Simulation summary

Task: estimate the r2SCAN+rVV10 shifted to the HSE06 gap result for C22H22CuN8O4 (P-1).
Answer: n(0) 1.75, clamped-ion dielectric permittivity ε(∞) 3.07, n(589 nm) 1.80, birefringence in the long-wavelength limit 0.522, optical anisotropy Δn (589 nm) 0.597 and constringence 21

Task: estimate the r2SCAN+rVV10 shifted to the HSE06 gap result for BaRbSe4V (P21/m).
Answer: n(0) 2.48, clamped-ion dielectric permittivity ε(∞) 6.13, n(589 nm) 3.06, birefringence in the long-wavelength limit 0.157, optical anisotropy Δn (589 nm) 0.506 and absorption threshold for vertical transitions at α = 1 μm⁻¹ 2.07 eV

Q: What does r2SCAN shifted to the HSE06 gap give for Dy3GaNiSe7 (P63)?
A: The n(0) is 2.73, the clamped-ion dielectric permittivity ε(∞) is 7.43, the n(589 nm) is 3.01, the birefringence in the long-wavelength limit is 0.048, the optical anisotropy Δn (589 nm) is 0.123 and the absorption threshold for vertical transitions at α = 1 μm⁻¹ is 2.32 eV.

Q: What does r2SCAN+rVV10 shifted to the HSE06 gap give for Br6HgKSb (P312)?
A: The n(0) is 2.09, the clamped-ion dielectric permittivity ε(∞) is 4.35, the n(589 nm) is 2.20, the birefringence in the long-wavelength limit is 0.030, the optical anisotropy Δn (589 nm) is 0.040 and the constringence is 12.

In the lab, As2O8Pb3 (P21/c) shows a refractive index of 2.14 (at 589 nm).
Task: estimate the r2SCAN shifted to the HSE06 gap + SOC result for As2O8Pb3 (R-3m).
Answer: n(0) 2.18, clamped-ion dielectric permittivity ε(∞) 4.75, n(589 nm) 2.26, birefringence in the long-wavelength limit 0.051, optical anisotropy Δn (589 nm) 0.056 and constringence 21

Task: estimate the r2SCAN shifted to the HSE06 gap result for Li2EuSiO4 (I-42m).
Answer: n(0) 1.75, clamped-ion dielectric permittivity ε(∞) 3.05, n(589 nm) 1.78, birefringence in the long-wavelength limit 0.007, optical anisotropy Δn (589 nm) 0.004 and constringence 26

Task: estimate the r2SCAN+U shifted to the HSE06 gap result for Al16Ca5Cr2O48Si2Y7 (P1).
Answer: n(0) 1.92, clamped-ion dielectric permittivity ε(∞) 3.67, n(589 nm) 1.99, birefringence in the long-wavelength limit 0.061, optical anisotropy Δn (589 nm) 0.331 and absorption threshold for vertical transitions at α = 1 μm⁻¹ 1.66 eV

Task: estimate the r2SCAN shifted to the HSE06 gap result for KLiS5U2 (I4/mcm).
Answer: n(0) 2.59, clamped-ion dielectric permittivity ε(∞) 6.70, n(589 nm) 2.78, birefringence in the long-wavelength limit 0.430, optical anisotropy Δn (589 nm) 0.437 and absorption threshold for vertical transitions at α = 1 μm⁻¹ 1.96 eV

Q: What does r2SCAN shifted to the HSE06 gap + SOC give for BiCaLi (P-62m)?
A: The n(0) is 3.31, the clamped-ion dielectric permittivity ε(∞) is 10.9, the n(589 nm) is 4.48, the birefringence in the long-wavelength limit is 0.011, the optical anisotropy Δn (589 nm) is 0.286 and the absorption threshold for vertical transitions at α = 1 μm⁻¹ is 1.20 eV.

Q: What does r2SCAN+rVV10 shifted to the HSE06 gap give for Fr2MgSe2 (Ibam)?
A: The n(0) is 2.02, the clamped-ion dielectric permittivity ε(∞) is 4.09, the n(589 nm) is 2.11, the birefringence in the long-wavelength limit is 0.028, the optical anisotropy Δn (589 nm) is 0.032 and the constringence is 15.

Task: estimate the r2SCAN+U shifted to the HSE06 gap result for Mn2O9Sr3Zr (P-3m1).
Answer: n(0) 2.27, clamped-ion dielectric permittivity ε(∞) 5.16, n(589 nm) 2.38, birefringence in the long-wavelength limit 0.005, optical anisotropy Δn (589 nm) 0.005 and constringence 14

Q: What does r2SCAN shifted to the HSE06 gap give for BaVS3 (Cc)?
A: The n(0) is 2.60, the clamped-ion dielectric permittivity ε(∞) is 6.78, the n(589 nm) is 3.04, the birefringence in the long-wavelength limit is 0.258, the optical anisotropy Δn (589 nm) is 0.449 and the absorption threshold for vertical transitions at α = 1 μm⁻¹ is 2.19 eV.